DFT results

| Crystal | System | Functional | Remark | Stable charge with the Fermi level at the VBM of Si [e] | Stable charge with the Fermi level at the CBM of Si [e] |
|---|---|---|---|---|---|
| SiO2 on Si(111) (model 2) | Si dangling bond (backed by three Si, a centre of the Pb family) near the interface, 1.1 Å into the Si from interface 2 | HISS | one site in one model; shallow levels aren't counted | 1 | -1 |
| interstitial H atom near the interface of a Si3N4 layer on Si(001) | 8.5 Å into Si, measured from interface 1, 2 Si bonds (q = +1), 1 Si bonds (q = -1) | hybrid DFT (HSE06) | one site in one model; shallow levels aren't counted | 1 | -1 |
| interstitial H near the interface of HfO2/SiO2 on Si(110) | 2.7 Å into the amorphous SiO2 from interface 4, the lower (110) face of Si against SiO2, bonded to 1 O at charge +1, bonded to 1 H at charge -1 | hybrid DFT (HSE06) | one site in one model; shallow levels aren't counted; the defect moves or rebonds away from this site; its depth differs with its charge | 1 | -1 |
| V_N near the Si4O5N2/Si(001) interface | a-Si4O5N2 side, 3.4 Å from interface 1, site with 3 Si nearest neighbors | DFT (r2SCAN) | one site in one model; shallow levels aren't counted; the defect moves or rebonds away from this site; includes a wider rearrangement of the stack | 1 | -1 |
| interstitial H near the interface of Al2O3 on Si(001) | 1.5 Å into the amorphous Al2O3 from interface 2, the lower (001) face of Si against Al2O3, bonded to 1 O at charge +1, bonded to 1 Si at charge -1 | HISS | one site in one model; shallow levels aren't counted; its depth differs with its charge | 1 | -1 |